{"compound": "SrIn2SnO6", "space_group": "R3", "system": "Ga substituting for Sn, 1 in 4", "method": "r2SCAN+D3(BJ)", "substitution energy [eV]": 2.15}
{"compound": "MoFe4Pt", "space_group": "F-43m", "system": "Mn dopant on a Mo site (MnMo), on 1 of 4 sublattice sites", "method": "DFT (r2SCAN)", "remark": "doubtful", "substitution energy [eV]": 0.13}